Computed values

SevenNet-l3i5 (machine-learned potential) predicts that RuCo5 in Amm2, orthorhombic (+1.5% equibiaxial strain in (100)) has a V/N of 11.7 Å3/atom.

GGA-PBEsol predicts that Na2ScBiSb in P4/nmm, tetragonal has a crystal density of 4.633 g/cm^3, a mean nearest-neighbour (NN) spacing of 3.043 angstrom, a cell length a of 4.235 angstrom, a c-axis length of 16.85 angstrom and a mean bond length between the Sc site and its 12 nearest neighbours of 3.630 angstrom.

optB88-vdW gives In2GaAl2Sb5 in Cm (remark: doubtful: the gap is so narrow that the bands may be inverted) an orientationally averaged effective hole mass (harmonic average) of 0.045 m₀.

GGA-PBE gives CdSnO3 in R32, rhombohedral a V/N of 13.3 Å3/atom.